DFT results

DFT-r2SCAN gives ScIrIn [P-62m] a real part of the relative permittivity at 633 nm of 9.6 and an ε″(633 nm) of 15. DFT-r2SCAN predicts that Ca2Zn4AlSi3 [P-4m2] has a real part of the relative permittivity at 633 nm of 13 and an ε″(633 nm) of 18. DFT-r2SCAN gives SrCu2Al [P6_3/mmc] a real part of the relative permittivity at 633 nm of -8.9 and an ε″(633 nm) of 8.6. DFT-r2SCAN predicts that Pd8Bi2As [P4/mmm] has a real part of the relative permittivity at 633 nm of -6.0 and an ε″(633 nm) of 27. DFT-r2SCAN gives ScPd2Bi [Fm-3m] a real part of the relative permittivity at 633 nm of -6.2 and an ε″(633 nm) of 16. DFT-r2SCAN predicts that Ru3Ir5 [Cmmm] has a real part of the relative permittivity at 633 nm of -24 and an ε″(633 nm) of 43. DFT-r2SCAN predicts that ordered CaAg2Ga0.5Al1.5 [P-4m2] has a real part of the relative permittivity at 633 nm of -18 and an ε″(633 nm) of 13. DFT-r2SCAN gives Pr2Mo2C3 [P2_1/c] a real part of the relative permittivity at 633 nm of 3.8 and an ε″(633 nm) of 17. DFT-r2SCAN predicts that ZrAl2Si [I4/mmm] has a real part of the relative permittivity at 633 nm of 14 and an ε″(633 nm) of 25. DFT-r2SCAN gives Sc6Mg2CO [Fm-3m] a real part of the relative permittivity at 633 nm of 5.2 and an ε″(633 nm) of 16. DFT-r2SCAN predicts that LaMg3Pd2 [P6/mmm] has a real part of the relative permittivity at 633 nm of -8.9 and an ε″(633 nm) of 9.1. DFT-r2SCAN gives AuGa [I4/mcm] a real part of the relative permittivity at 633 nm of 7.4 and an ε″(633 nm) of 24.